First-principles data

Compound & Symmetry & Functional & Energy relative to the composition-weighted average of GaP and GaSb in their F-43m forms [meV atom⁻¹] \\
\hline
Ga2SbP & P-4m2 & PET-MAD-S 1.6 (machine-learned potential) & 79.13 \\